Computed values

| formula | system | theory | remark | result |
|---|---|---|---|---|
| α-quartz (SiO2) (0001) with 9.7 geminal SiOH/nm², 6.3 OH/nm² replaced by Cl | recoil ejection of SiCl2 from the surface, 27.9 eV recoil of SiCl2 as a whole along the outward surface normal, 2 Si-O bonds to the surface, Si 3.86 Å below the highest atom, 1.44 nm² cell, 0 K, single trajectory, departing fragment = kicked atoms plus any ligands still attached, minus any atoms that broke away | r2SCAN molecular dynamics | - | rise of the departing fragment at 66.77 fs 3.51 Å; rise of the departing fragment at 80.27 fs 4.01 Å |
| fluorinated monoclinic HfO2(001), with 7.6 bridging F per nm², then modified (O replaced by 2 F: 0.9 per nm²) | recoil ejection of HfF from the surface, kick along the outward normal to the group HfF as a whole with ligands that it shared with its neighbours, which has 5 Hf-O, 1 Hf-F and 1 F-Hf bonds to the surface and whose Hf lies 2.23 Å below the highest atom, 1.06 nm² cell at 0 K, one trajectory after a recoil of 27.05 eV, the departing fragment being the kicked atoms with any ligands that hung on them, less any that have broken away | r2SCAN molecular dynamics | - | rise of the departing fragment at 10.11 fs 0.51 Å; rise of the departing fragment at 21.42 fs 1.04 Å; rise of the departing fragment at 33.62 fs 1.57 Å; rise of the departing fragment at 45.36 fs 2.05 Å; rise of the departing fragment at 58.73 fs 2.56 Å; rise of the departing fragment at 72.89 fs 3.06 Å |
| β-Si3N4(0001) with 6.0 NH2 and 6.0 NH per nm², then modified (added HF: 0.7 per nm²) | recoil ejection of SiF(NH2) from the surface, kick along the outward normal to the group SiF(NH2) as a whole, which has 2 Si-N bonds to the surface and whose Si lies 1.57 Å below the highest atom, 1.50 nm² cell at 0 K, one trajectory after a recoil of 13.35 eV, the departing fragment being the kicked atoms with any ligands that hung on them, less any that have broken away | r2SCAN molecular dynamics | may be off, as the trajectory didn't conserve energy well | rise of the departing fragment at 8.34 fs 0.51 Å; rise of the departing fragment at 17.97 fs 1.02 Å; rise of the departing fragment at 30.47 fs 1.53 Å; rise of the departing fragment at 49.58 fs 2.02 Å; rise of the departing fragment at 79.58 fs 2.50 Å; rise of the departing fragment at 126.02 fs 3.01 Å |
| rearranged form of amorphous InGaZnO4 with OH, then modified (added HCl: 1.7 per nm²) | recoil ejection of GaCl from the surface, kick along the outward normal to the group GaCl as a whole, which has 3 Ga-O bonds to the surface and whose Ga lies 1.71 Å below the highest atom, 1.16 nm² cell at 0 K, one trajectory after a recoil of 9.045 eV, the departing fragment being the kicked atoms with any ligands that hung on them, less any that have broken away | r2SCAN molecular dynamics | may be off, as the trajectory didn't conserve energy well; a learned potential made the glass | rise of the departing fragment at 181.3 fs 3.50 Å; rise of the departing fragment at 238.68 fs 4.00 Å; rise of the departing fragment at 339.18 fs 4.51 Å; rise of the departing fragment at 442.68 fs 5.00 Å |
| Si(100)-(2×1) with F-saturated dimers (1 F on each dimer Si) | recoil ejection of SiF from the surface, kick 50° from the outward normal at a random open azimuth to the group SiF as a whole, which has 3 Si-Si bonds to the surface and whose Si lies 1.51 Å below the highest atom, 1.18 nm² cell at 0 K, one trajectory after a recoil of 7.925 eV, the departing fragment being the kicked atoms with any ligands that hung on them, less any that have broken away | r2SCAN molecular dynamics | may be off, as the trajectory didn't conserve energy well | rise of the departing fragment at 226.94 fs 3.52 Å; rise of the departing fragment at 282.51 fs 4.01 Å |
| (110)-oriented tungsten with 7.1 × 10¹⁴ fluorine atoms/cm² added to its bare surface | recoil ejection of W from the surface, kick along the outward normal to the W atom, which has 10 W-W and 2 W-F bonds to the surface and lies 1.55 Å below the highest atom, 0.85 nm² cell at 0 K, one trajectory after a recoil of 11.98 eV, the departing fragment being the kicked atoms with any ligands that hung on them, less any that have broken away | r2SCAN molecular dynamics | - | rise of the departing fragment at 169.57 fs 3.51 Å; rise of the departing fragment at 231.68 fs 4.01 Å; rise of the departing fragment at 316.67 fs 4.50 Å |